{"compound": "orthorhombic Lu2ZrO5 (lutetium zirconium oxide)", "space_group": "#63", "system": "(001) facet, 10.7-Å-thick slab", "method": "r²SCAN+D3(BJ)-ATM", "computed smallest direct gap [eV]": 3.690}
{"compound": "tetragonal LaCoBN(100)", "space_group": "#129", "system": "12.9-Å-thick slab", "method": "TASK", "electronic density of states near the Fermi level (within about 0.2 eV) [states/eV per atom]": 0.223}
{"compound": "monoclinic Y-Ni-Ag compound Y3Ni8Ag", "space_group": "#8", "system": "neutral yttrium-on-nickel antisite defect (Y_Ni) (site 2 of 4), supercell of 36 atoms", "method": "DFT-HSE06", "electronic density of states near the Fermi level (within about 0.4 eV) [states/eV per atom]": 0.446}
{"compound": "tetragonal CaCo2SiGe", "space_group": "#107", "system": "zinc dopant on a silicon site (Zn_Si), site fraction 1/5", "method": "DFT-HSE06", "electronic density of states near the Fermi level (within about 0.4 eV) [states/eV per atom]": 0.293}
{"compound": "Sr3Ca4Zn", "space_group": "P4/mmm", "method": "PET-MAD-S 1.6 (machine-learned potential)", "bulk modulus K [GPa]": 16}
{"compound": "trigonal Mn2CoO6 (manganese cobalt oxide)", "space_group": "#162", "method": "DFT-r2SCAN", "magnetic moment [μB per atom]": 0.8}
{"compound": "MnNiGe", "space_group": "Pnma", "system": "(001) surface, 3.5 Å film", "method": "DFT-HSE06", "electronic density of states near the Fermi level (within about 0.2 eV) [states/eV per atom]": 0.286, "near-EF spin polarization [%]": -30.55, "maximum site-projected spin moment [Bohr magnetons]": 4.270}
{"compound": "monoclinic Ge8SnSi", "space_group": "#8", "method": "DFT-PBEsol", "E_mix (ref. Ge4Si and Ge4Sn, both C2/m) [meV/atom]": 10.24}
{"compound": "rhombohedral Cd2In2O5 (cadmium indium oxide)", "space_group": "#160", "system": "(11-20) facet, 7.1-Å-thick slab", "method": "DFT-r2SCAN", "E_vac − E_VBM [eV]": 5.9}
{"compound": "Ta-W-Ru compound Ta3WRu2", "system": "(101) film, ~9 Å thick ({310} of the parent cubic lattice), outermost Ru replaced by Cu", "method": "DFT-HSE06", "electronic density of states near the Fermi level (within about 0.2 eV) [states/eV per atom]": 0.520}
{"compound": "orthorhombic RbKAuAs (rubidium potassium gold arsenide)", "space_group": "#40", "system": "zinc dopant on a gold site (Zn_Au), site fraction 1/8", "method": "Hartree-Fock", "remark": "doubtful: the k-mesh, or the interpolation on it, may be too coarse", "total spin moment ms of the cell [Bohr magnetons]": 1, "maximum site-projected spin moment [Bohr magnetons]": 0.074}
{"compound": "Pt7Pd2", "space_group": "P-31m", "system": "(0001) surface, 6.8 Å film", "method": "DFT-PBEsol", "computed Eg [eV]": 0.0}
{"compound": "monoclinic lanthanum orthovanadate", "method": "DFT-PBEsol", "E_form [eV per atom]": -3.1}
{"compound": "monoclinic Sc6As5Te", "space_group": "#12", "system": "gallium dopant on a scandium site (Ga_Sc) (site 2 of 2), site fraction 1/18", "method": "DFT-PBEsol", "electronic density of states near the Fermi level (within about 0.4 eV) [states/eV per atom]": 0.251}
{"compound": "Sr3Pd7In2", "space_group": "C2/m", "system": "neutral Pd vacancy (6-fold site), 36-atom cell", "method": "DFT-r2SCAN", "average nearest-neighbor outward relaxation at the defect site [angstrom]": -0.001, "largest host-atom relaxation distance [angstrom]": 0.026}
{"compound": "monoclinic CuWO4 (cupric tungstate)", "space_group": "#14", "system": "(001) facet, 5.3-Å-thick slab", "method": "DFT-PBEsol", "remark": "not the ground state", "maximum site-projected spin moment [Bohr magnetons]": 0.591}
{"compound": "AuPd2InSn2", "space_group": "P-3m1", "system": "(10-10) surface, 15.9 Å film", "method": "optB88-vdW", "remark": "doubtful: the cells may differ in a second way, such as a distortion that only some of them made, so their differences needn't come from the stated change", "electron work function [eV]": 4.8}
{"compound": "Ta7Mo", "space_group": "I4/mmm", "system": "(100) surface, 6.9 Å film", "method": "r²SCAN+rVV10", "computed Eg [eV]": 0.0}
{"compound": "Ge4S2SeTe", "space_group": "R3m", "system": "(11-20) surface, 3.9 Å film", "method": "DFT-r2SCAN", "E_vac − E_VBM [eV]": 5.1}
{"compound": "tetragonal Tl2CdGeS4(001)", "space_group": "#121", "system": "16.2-Å-thick slab", "method": "DFT-r2SCAN", "remark": "doubtful", "electron work function [eV]": 5.6}
{"compound": "orthorhombic Sc3P2 (scandium phosphide)", "space_group": "#62", "method": "DFT-HSE06", "remark": "doubtful: it includes the strain energy of another functional's geometry", "E_form [eV per atom]": -1.4}
{"compound": "monoclinic Ti2IrSi2 (titanium iridium silicide)", "space_group": "#12", "system": "ruthenium dopant on an iridium site (Ru_Ir), site fraction 1/6", "method": "vdW-DF3-opt1", "electronic density of states near the Fermi level (within about 0.4 eV) [states/eV per atom]": 0.649}
{"compound": "PdCu5Zn6", "space_group": "Cmmm", "system": "neutral Zn vacancy (next to 6 Cu, 2 Pd and 4 Zn), 36-atom cell, from the pure elements", "method": "DFT-HSE06", "remark": "doubtful: it includes the strain energy of another functional's geometry", "energy of formation [eV]": 1.1}
{"compound": "cubic Mo-Cr-Pt compound MoCr4Pt", "space_group": "#216", "system": "neutral molybdenum-on-platinum antisite defect (Mo_Pt), supercell of 24 atoms", "method": "DFT-HSE06", "electronic density of states near the Fermi level (within about 0.4 eV) [states/eV per atom]": 0.708}